Computed values

[r2SCAN] SnRuMg in Fdd2, orthorhombic: interband threshold energy Eib = 0.79 eV, opaque-surface solar absorptance α_sol = 48 %, luminous transmittance T_lum for a 10 nm thin film = 22 %, hyperbolic window width = 0.00 eV, ⟨ε2^inter⟩ (800–2500 nm) = 19
[r2SCAN+U] Ni2F5 in C2/m, monoclinic: interband threshold energy Eib = 0.61 eV, opaque-surface solar absorptance α_sol = 76 %, luminous transmittance T_lum for a 10 nm thin film = 84 %, hyperbolic window width = 0.25 eV, ⟨ε2^inter⟩ (800–2500 nm) = 5.6